compound; space group; case; theory; remark; dislocation binding energy of the defect with charge +1, positive if attractive [eV]
Si; Fd-3m; Sb on Si's site at the 90° Shockley partial, Burgers vector 1/6⟨112⟩, line along ⟨110⟩, glide plane (111), core structure: glide set, with the single-period reconstruction, one defect per 15.4 Å of line; HSE06 on r²SCAN geometries; the same calculation in r2SCAN missed its lab check; 0.28